Simulation summary

| compound | space group | system | functional | result |
|---|---|---|---|---|
| 3C-SiC:VV⁰ (back atoms: Sn, Sn) at ε = (−0.2, −0.2, −0.2)% | - | - | PBE (216 sites) | ZFS parameter D 965.9 MHz; isotropic ¹³C HFCC at C1 80.5 MHz; anisotropic component b of the hyperfine interaction with ¹³C at C1 19.2 MHz |
| antiperovskite La3AlN | - | (100) face | RPBE | activation barrier Ea for dissociating gaseous H2 on the surface, calculated with the RPBE functional 0.15 eV; RPBE transition-state energy for H2 dissociation 0.15 eV; RPBE dissociative adsorption energy of H2 (adjacent fragments) -0.81 eV |
| Rb2ScInO4 | Pm | - | r2SCAN meta-GGA | formation energy -2.29 eV/atom |
| K3VO4 (tripotassium vanadate) | Pnma | - | HSE06 hybrid DFT | calculated band gap 5.70 eV |
| Sr2PdAs2 | Immm | - | r2SCAN meta-GGA | magnetization M 0.00 μB per atom |
| ordered GeSe0.5S0.5 | P2_1/m | - | rev-vdW-DF2 | formation energy -0.29 eV/atom |
| B2 IrGa | - | - | r2SCAN meta-GGA | G 69 GPa; elastic modulus 190 GPa |
| MoSe2: monolayer MoSe2 with 1 F, 1 Mo and 1 O added, and 1 Se removed, structure ef604a | - | - | r2SCAN meta-GGA | energy relative to the initial configuration -0.54 eV |
| RbBeAs | P6_3/mmc | (11-20) face | r²SCAN+rVV10 | E_vac − E_VBM 3.54 eV |
| KH4F5 | P4/nbm | (101) surface | r²SCAN+rVV10 | surface energy σ 0.25 J/m2 |
| Si: silicon with 1 C and 3 O added, and 1 Si removed, structure 1d1a78 | - | - | PBEsol | energy relative to the initial configuration -0.19 eV |
| antifluorite dipotassium oxide | Fm-3m | - | derived from HSE06, and from the study of self-trapping (r²SCAN, with the carrier's self-interaction removed) | calculated bandgap minus the depth of the self-trapped hole (STH) level 2.05 eV |
| BaZn2F6 | C2/m | - | r2SCAN meta-GGA | magnetization M 0.00 μB per atom |
| KPbBiF6 | Cmcm | - | r²SCANh | calculated min. direct gap 5.48 eV; crystal density 6.34 g/cm^3 |
| Cs6PdS2 | P-31m | - | r²SCAN+rVV10 | formation energy -0.72 eV/atom |
| Cs4PdPtC4 | P-3m1 | (10-10) face | r²SCAN+rVV10 | surface energy σ 0.31 J/m2 |